Relaxed structures from a DFT study of Al on In's site at the P core of the 30° Shockley partial in InP (F-43m)

They can include metastable forms and reference structures, such as a clean host or a free molecule. Learned potentials proposed many of the starting structures, and made any amorphous part.

The defect in the dipole's cell (AlIn287P288), relaxed in r2SCAN:
576
Lattice="22.3452 -20.4671 0.9988 21.172 20.4671 -0.9253 0 0 16.707" pbc="T T T"
P 13.007 9.79 -0.406
In 27.562 7.238 -0.256
P 27.542 9.8 -0.257
In 15.437 10.632 -0.275
In 29.94 10.682 -0.342
P 17.894 6.384 -0.228
P 25.154 6.384 -0.196
In 20.314 7.226 -0.192
P 20.288 9.782 -0.206
In 22.702 10.628 -0.203
P 15.47 13.194 -0.249
P 22.709 13.185 -0.162
In 17.895 14.044 -0.171
In 25.117 14.033 -0.198
In 25.223 3.826 -0.136
P 17.967 16.601 -0.076
P 25.133 16.589 -0.113
In 20.39 17.47 -0.055
In 15.848 0.428 0.034
In 22.94 0.417 0.023
P 13.512 -0.507 0.14
In 27.996 -2.979 0.234
In 13.522 -3.069 0.295
P 30.529 -7.228 0.391
P 32.976 -3.74 0.368
Al 11.172 -6.521 0.495
In 32.95 -6.32 0.483
P 11.217 -4.168 0.493
P 8.888 -7.23 0.614
In 6.349 -3.009 0.741
In 35.417 -2.925 0.85
P 6.399 -0.446 0.875
In 4.065 0.469 0.996
P 42.965 -0.439 1.102
In 40.57 0.426 1.169
P 4.411 3.003 1.247
P 35.621 -0.393 1.281
In 6.865 3.826 1.306
P 6.924 6.384 1.421
In 35.925 3.89 1.52
P 9.987 -0.674 1.632
P 35.967 6.443 1.559
In 9.361 7.205 1.617
P 11.892 2.912 1.718
P 33.521 3.129 1.689
In 31.146 7.289 1.701
P 31.13 9.835 1.731
In 11.796 10.674 1.664
In 14.301 3.822 1.844
P 14.245 6.38 1.763
P 28.763 6.389 1.826
P 16.656 9.786 1.824
In 26.321 10.629 1.835
In 28.826 3.827 1.887
P 21.528 6.378 1.903
In 16.67 7.228 1.851
In 23.94 7.225 1.892
P 23.912 9.782 1.881
In 19.077 10.633 1.88
P 19.098 13.192 1.92
P 26.339 13.185 1.864
In 21.513 14.044 1.935
P 31.264 -0.453 1.978
P 19.183 2.975 1.953
P 26.427 2.97 1.956
In 21.597 3.822 1.967
P 21.569 16.603 2.03
In 23.979 17.468 2.001
P 24.174 -0.441 2.108
In 12.245 0.4 2.143
In 19.344 0.426 2.133
In 26.575 0.416 2.07
P 16.943 -0.428 2.185
P 19.53 -17.481 2.299
In 21.937 -16.618 2.251
P 22.006 -14.06 2.337
In 24.421 -13.21 2.342
In 21.99 -6.392 2.34
P 21.926 -3.837 2.262
In 17.095 -2.982 2.297
In 24.34 -2.993 2.269
In 33.508 0.662 2.332
In 17.199 -13.191 2.399
P 24.444 -10.651 2.373
P 17.2 -10.637 2.428
In 19.608 -9.793 2.376
In 26.865 -9.807 2.417
P 19.577 -7.237 2.358
P 26.855 -7.248 2.385
In 14.71 -6.407 2.427
P 14.701 -3.849 2.408
P 29.232 -3.838 2.356
In 31.652 -2.95 2.393
In 12.36 -9.782 2.543
P 12.279 -7.22 2.479
In 29.278 -6.395 2.46
In 9.972 -3.142 2.466
P 31.728 -10.686 2.561
P 34.165 -7.218 2.6
In 7.577 -6.44 2.691
In 36.6 -6.397 2.828
P 7.562 -3.89 2.776
In 7.837 0.413 2.805
P 36.66 -3.838 2.92
In 39.107 -3.006 3.019
P 2.978 -0.439 3.102
P 39.371 -0.457 3.239
In 0.589 0.436 3.163
In 36.98 0.377 3.351
P 8.141 2.918 3.377
P 37.098 2.963 3.573
In 10.595 3.723 3.745
P 10.586 6.307 3.727
In 34.766 7.29 3.656
In 32.38 3.989 3.805
P 32.343 6.518 3.794
In 13.003 7.214 3.833
P 13.008 9.787 3.772
In 29.926 10.656 3.831
In 27.557 7.235 3.916
P 27.525 9.791 3.918
In 15.433 10.638 3.902
P 15.459 13.201 3.929
P 15.527 2.971 3.97
P 30.035 2.969 3.962
In 17.954 3.818 4.026
In 25.217 3.822 4.037
P 17.89 6.375 3.951
P 25.152 6.379 3.978
In 20.31 7.224 3.986
P 20.291 9.782 3.969
In 22.707 10.634 3.973
P 22.731 13.194 4.008
In 17.885 14.043 4.01
In 25.145 14.05 3.968
In 30.122 0.389 4.105
P 22.814 2.97 4.063
P 17.945 16.601 4.114
P 25.195 16.612 4.059
In 20.366 17.465 4.127
P 27.731 -0.451 4.196
P 20.579 -0.439 4.206
In 15.66 0.426 4.237
In 22.974 0.418 4.188
P 23.133 -17.473 4.338
In 25.553 -16.612 4.342
In 20.715 -2.991 4.345
In 18.317 -16.626 4.397
P 25.629 -14.055 4.435
In 20.795 -13.208 4.431
P 23.203 -7.243 4.436
In 18.355 -6.395 4.441
P 18.312 -3.84 4.378
P 25.562 -3.847 4.377
In 27.982 -2.994 4.418
P 13.222 -0.437 4.371
P 18.387 -14.063 4.475
In 28.055 -13.211 4.501
P 20.81 -10.647 4.464
P 28.092 -10.648 4.517
In 15.993 -9.794 4.523
In 23.225 -9.8 4.457
P 15.945 -7.243 4.501
In 25.624 -6.402 4.462
P 32.991 -3.728 4.542
In 13.475 -2.987 4.477
P 13.585 -10.628 4.603
In 30.52 -9.796 4.629
P 30.533 -7.222 4.568
In 11.118 -6.367 4.632
In 32.954 -6.312 4.659
P 11.061 -3.776 4.686
P 8.737 -7.259 4.792
In 6.438 -3.003 4.907
In 35.458 -2.968 5.021
P 6.743 -0.443 4.999
In 4.298 0.427 5.137
In 33.595 0.655 5.131
P 42.884 -0.442 5.292
In 40.494 0.43 5.373
P 4.449 2.981 5.412
P 35.842 -0.469 5.484
In 6.888 3.813 5.461
P 6.936 6.376 5.583
In 35.949 3.906 5.675
P 35.969 6.458 5.735
In 9.366 7.206 5.785
In 11.797 10.676 5.839
P 11.842 2.887 5.926
P 33.565 3.107 5.862
P 14.232 6.361 5.945
In 31.138 7.297 5.901
P 31.127 9.84 5.912
In 14.274 3.797 6.033
In 28.814 3.83 6.029
P 28.756 6.39 5.999
In 16.66 7.218 6.026
P 16.652 9.779 5.997
In 26.312 10.619 6.015
P 19.19 2.975 6.127
P 26.417 2.969 6.13
In 21.603 3.821 6.143
P 21.527 6.376 6.078
In 23.939 7.22 6.066
P 23.904 9.776 6.059
In 19.075 10.628 6.054
P 19.103 13.187 6.09
P 26.304 13.173 6.057
In 21.519 14.044 6.103
P 31.47 -0.381 6.18
P 21.578 16.603 6.193
In 23.987 17.476 6.157
P 16.968 -0.436 6.282
P 24.146 -0.447 6.301
In 19.363 0.425 6.268
In 26.537 0.414 6.271
In 21.922 -16.614 6.431
P 21.921 -3.84 6.448
P 19.513 -17.478 6.477
P 21.999 -14.056 6.515
In 24.413 -13.199 6.52
P 24.444 -10.641 6.549
P 19.565 -7.234 6.537
In 21.981 -6.395 6.518
P 14.709 -3.857 6.536
P 29.259 -3.815 6.529
In 17.1 -2.988 6.455
In 24.335 -2.997 6.451
In 17.202 -13.184 6.574
P 17.195 -10.63 6.61
In 19.604 -9.79 6.556
In 26.868 -9.798 6.597
P 26.863 -7.237 6.562
In 14.751 -6.412 6.603
In 29.289 -6.378 6.636
In 31.682 -2.905 6.569
In 12.103 0.403 6.565
P 31.731 -10.686 6.735
In 12.372 -9.82 6.7
P 12.351 -7.271 6.682
P 34.163 -7.217 6.776
In 7.532 -6.454 6.902
In 9.929 -3.109 6.915
In 36.598 -6.4 7.018
P 7.53 -3.907 6.999
P 36.648 -3.843 7.128
In 39.086 -2.99 7.208
P 3.009 -0.428 7.19
In 7.685 0.446 7.233
In 0.612 0.436 7.279
P 39.31 -0.437 7.463
In 36.918 0.462 7.605
P 8.093 2.965 7.581
P 9.934 -0.634 7.742
P 37.095 3.019 7.762
In 34.758 7.287 7.842
In 10.563 3.746 7.943
P 10.577 6.324 7.907
P 13.008 9.792 7.948
In 32.364 3.904 7.953
P 32.351 6.458 7.961
In 12.999 7.219 8.011
In 29.908 10.64 8.012
P 15.556 2.977 8.143
P 29.998 3 8.128
P 17.896 6.389 8.126
In 27.549 7.216 8.097
P 20.287 9.783 8.147
P 27.513 9.773 8.097
In 15.438 10.633 8.079
P 15.473 13.195 8.105
In 30.177 0.452 8.21
P 22.811 2.966 8.244
In 17.969 3.837 8.197
In 25.218 3.817 8.218
P 25.142 6.372 8.158
In 20.315 7.228 8.162
In 22.7 10.628 8.151
P 22.704 13.185 8.191
In 17.899 14.044 8.182
In 25.11 14.034 8.155
P 25.133 16.59 8.24
P 27.783 -0.436 8.343
P 17.968 16.602 8.277
In 20.391 17.469 8.299
P 20.533 -0.433 8.393
In 15.86 0.443 8.388
In 22.939 0.413 8.376
P 23.14 -17.474 8.502
In 25.563 -16.614 8.499
In 20.699 -2.985 8.524
P 13.523 -0.479 8.493
In 18.328 -16.614 8.583
P 25.633 -14.057 8.6
In 20.796 -13.202 8.611
P 20.812 -10.643 8.641
In 23.227 -9.797 8.636
P 23.205 -7.239 8.612
In 18.355 -6.39 8.629
In 25.627 -6.396 8.637
P 18.292 -3.832 8.56
P 25.574 -3.839 8.552
In 13.55 -3.035 8.648
In 27.995 -2.98 8.587
P 18.388 -14.053 8.655
In 28.062 -13.223 8.667
P 28.092 -10.657 8.691
In 15.98 -9.792 8.706
P 15.945 -7.235 8.703
P 30.529 -7.228 8.745
P 32.976 -3.74 8.722
P 13.569 -10.622 8.802
In 30.519 -9.801 8.804
In 11.179 -6.57 8.841
In 32.95 -6.319 8.837
P 11.229 -4.054 8.849
P 8.74 -7.285 8.972
In 6.349 -3.007 9.093
In 35.417 -2.924 9.202
P 6.396 -0.444 9.228
In 4.062 0.468 9.349
P 42.965 -0.439 9.455
In 40.57 0.426 9.522
P 35.62 -0.392 9.633
P 4.41 3.003 9.6
In 6.861 3.833 9.66
P 6.923 6.39 9.775
In 35.923 3.898 9.876
P 35.961 6.453 9.921
P 9.979 -0.643 9.986
P 33.521 3.13 10.043
In 9.361 7.207 9.971
In 11.797 10.675 10.018
P 11.894 2.922 10.072
P 14.246 6.385 10.117
In 31.145 7.286 10.056
P 31.13 9.832 10.084
In 14.304 3.828 10.198
In 28.826 3.824 10.241
P 28.762 6.385 10.18
In 16.672 7.23 10.205
In 23.937 7.222 10.246
P 16.657 9.788 10.178
P 23.905 9.779 10.236
In 19.078 10.634 10.235
In 26.313 10.624 10.192
P 26.311 13.181 10.23
P 31.264 -0.452 10.332
P 19.183 2.976 10.307
P 26.426 2.968 10.31
In 21.596 3.821 10.322
P 21.525 6.376 10.257
P 19.1 13.193 10.275
In 21.517 14.044 10.294
In 26.574 0.414 10.424
P 21.57 16.602 10.384
In 23.98 17.467 10.356
P 16.945 -0.427 10.538
P 24.173 -0.443 10.462
In 12.245 0.411 10.495
In 19.346 0.426 10.487
In 21.937 -16.618 10.604
P 21.925 -3.838 10.617
In 24.339 -2.994 10.623
P 19.53 -17.48 10.651
P 22.005 -14.059 10.689
In 24.421 -13.21 10.695
P 24.443 -10.651 10.725
In 19.603 -9.791 10.732
P 19.568 -7.235 10.719
P 26.854 -7.248 10.737
In 21.984 -6.393 10.695
P 29.232 -3.838 10.709
In 17.1 -2.98 10.653
In 31.652 -2.95 10.746
In 33.509 0.662 10.686
In 17.195 -13.188 10.754
P 17.193 -10.633 10.785
In 26.865 -9.808 10.77
In 14.744 -6.405 10.808
In 29.277 -6.395 10.813
P 14.707 -3.848 10.763
In 9.965 -3.11 10.833
P 31.729 -10.684 10.915
In 12.372 -9.814 10.926
P 12.348 -7.263 10.985
P 34.166 -7.217 10.953
In 7.538 -6.438 11.069
P 7.561 -3.887 11.13
In 36.601 -6.397 11.181
In 7.829 0.428 11.157
P 36.66 -3.837 11.273
In 39.107 -3.006 11.372
P 2.979 -0.44 11.457
In 0.589 0.436 11.517
P 39.372 -0.457 11.592
In 36.98 0.377 11.703
P 8.137 2.928 11.731
P 37.098 2.963 11.924
In 34.766 7.291 12.029
In 10.594 3.724 12.101
P 10.586 6.309 12.082
P 32.343 6.518 12.149
P 13.008 9.788 12.126
In 32.38 3.989 12.16
In 13.002 7.214 12.188
In 29.925 10.655 12.184
P 15.526 2.97 12.324
P 30.035 2.969 12.318
P 17.89 6.375 12.305
P 25.151 6.378 12.332
In 20.31 7.224 12.341
In 27.556 7.235 12.27
P 20.292 9.782 12.324
P 27.525 9.791 12.271
In 15.433 10.639 12.256
In 22.707 10.634 12.33
P 15.459 13.202 12.283
In 25.146 14.049 12.342
P 22.814 2.969 12.417
In 17.954 3.818 12.38
In 25.217 3.821 12.391
P 22.732 13.194 12.371
In 17.885 14.043 12.364
P 25.195 16.612 12.416
In 22.974 0.417 12.542
In 30.122 0.389 12.46
P 17.946 16.601 12.467
In 20.367 17.465 12.481
P 27.731 -0.451 12.551
P 20.579 -0.439 12.561
In 15.659 0.425 12.589
P 23.132 -17.473 12.691
In 18.317 -16.627 12.75
In 25.553 -16.612 12.696
P 18.312 -3.841 12.735
P 25.562 -3.847 12.731
In 20.716 -2.991 12.7
P 13.22 -0.437 12.721
P 18.387 -14.063 12.827
P 25.629 -14.055 12.788
In 20.795 -13.208 12.783
P 20.81 -10.648 12.816
In 23.225 -9.8 12.81
P 23.204 -7.243 12.789
In 18.356 -6.395 12.813
In 25.625 -6.403 12.815
In 13.475 -2.988 12.829
In 27.982 -2.994 12.772
In 28.055 -13.21 12.856
P 28.092 -10.648 12.871
In 15.992 -9.794 12.886
P 15.945 -7.242 12.895
P 30.533 -7.222 12.921
P 32.991 -3.728 12.896
P 13.585 -10.626 13
In 30.52 -9.795 12.983
In 32.954 -6.311 13.012
P 11.06 -3.774 13.045
P 8.735 -7.26 13.149
In 11.117 -6.365 13.071
In 6.437 -3.002 13.26
In 35.458 -2.968 13.373
P 6.743 -0.443 13.351
In 4.298 0.427 13.492
In 33.595 0.655 13.484
P 42.885 -0.442 13.646
In 40.494 0.429 13.726
P 35.842 -0.469 13.837
P 4.448 2.982 13.766
In 6.888 3.812 13.819
P 6.935 6.375 13.939
In 35.952 3.899 14.03
P 35.976 6.449 14.094
In 9.365 7.206 14.14
P 33.565 3.106 14.216
In 11.796 10.676 14.193
P 11.841 2.879 14.28
P 14.23 6.357 14.299
In 31.14 7.299 14.255
P 31.127 9.842 14.265
In 14.272 3.792 14.387
In 28.814 3.833 14.384
P 21.53 6.377 14.433
P 28.758 6.394 14.353
In 16.658 7.216 14.38
In 23.942 7.222 14.421
P 16.651 9.778 14.351
P 23.911 9.779 14.414
In 19.074 10.627 14.409
In 26.319 10.623 14.372
P 19.1 13.186 14.445
P 26.333 13.177 14.423
P 31.47 -0.381 14.534
P 19.19 2.974 14.481
P 26.418 2.971 14.484
In 21.603 3.821 14.498
In 21.516 14.044 14.461
P 21.577 16.603 14.548
In 23.986 17.477 14.513
P 16.965 -0.439 14.635
In 19.36 0.424 14.622
In 26.538 0.416 14.625
P 24.147 -0.445 14.655
P 19.513 -17.479 14.829
In 21.923 -16.615 14.784
P 21.923 -3.839 14.803
In 17.096 -2.992 14.81
In 24.336 -2.995 14.805
P 22 -14.057 14.867
In 17.206 -13.188 14.929
In 24.414 -13.199 14.873
P 24.445 -10.641 14.902
In 19.609 -9.792 14.911
P 19.576 -7.236 14.897
P 26.865 -7.237 14.915
In 21.989 -6.394 14.874
P 14.702 -3.86 14.89
P 29.259 -3.815 14.883
In 31.682 -2.906 14.922
In 12.101 0.391 14.918
P 17.201 -10.634 14.965
In 26.869 -9.798 14.95
In 14.712 -6.414 14.985
In 29.29 -6.378 14.989
P 31.73 -10.686 15.089
In 12.359 -9.781 15.086
P 34.162 -7.217 15.13
P 12.282 -7.221 15.193
In 7.569 -6.455 15.28
In 9.933 -3.139 15.282
In 36.597 -6.4 15.371
P 7.526 -3.908 15.352
P 36.648 -3.843 15.481
P 3.01 -0.427 15.545
In 39.087 -2.992 15.561
In 0.613 0.437 15.633
In 7.694 0.43 15.586
P 39.312 -0.439 15.816
P 8.097 2.953 15.934
In 36.919 0.456 15.959
P 9.941 -0.664 16.098
P 37.098 3.013 16.115
In 34.76 7.284 16.194
In 10.563 3.743 16.296
In 32.365 3.904 16.307
P 10.577 6.321 16.261
P 32.352 6.458 16.315
In 12.998 7.217 16.364
P 15.55 2.965 16.497
P 29.998 3.002 16.482
In 30.177 0.453 16.563
P 22.815 2.971 16.597
In 17.964 3.831 16.551
P 20.534 -0.431 16.746
P 27.784 -0.435 16.696
P 23.14 -17.474 16.856
In 18.33 -16.617 16.937
In 25.562 -16.614 16.853
P 18.292 -3.832 16.913
P 25.576 -3.838 16.906
In 20.7 -2.984 16.877
P 18.392 -14.057 17.008
P 25.633 -14.057 16.954
In 20.799 -13.205 16.964
In 28.062 -13.224 17.022
P 28.092 -10.658 17.045
P 20.817 -10.646 16.994
In 23.231 -9.797 16.99
P 23.212 -7.24 16.966
In 18.358 -6.389 16.982
In 25.631 -6.395 16.991
In 15.984 -9.795 17.059
P 15.95 -7.238 17.055
P 13.575 -10.627 17.155
In 30.518 -9.801 17.158
